* corundum (aluminum(III) oxide), Rh atom occupying an Al lattice site: DD-RSH-CAM nearest-neighbour Rh–O distance, charge state +4 1.85 Å, off-center distance of the Rh dopant, charge state +4 0.17 Å, nearest-neighbour Rh–O distance, charge state +3 1.85 Å, off-center distance of the Rh dopant, charge state +3 0.15 Å, nearest-neighbour Rh–O distance, charge state +2 1.82 Å, off-center distance of the Rh dopant, charge state +2 0.08 Å